{"compound": "ZrWSi₂", "space_group": "#47", "method": "PBEsol", "density of states within about 0.2 eV of the Fermi level [states/eV per atom]": 0.553, "mean Fermi velocity [10⁵ m/s]": 5.434}
{"compound": "CoAu₃AgCd₃", "space_group": "#99", "method": "r²SCAN", "density of states within about 0.2 eV of the Fermi level [states/eV per atom]": 0.293, "spin polarisation near the Fermi level [%]": -8.19, "largest spin moment on one atom [μB]": 1.973}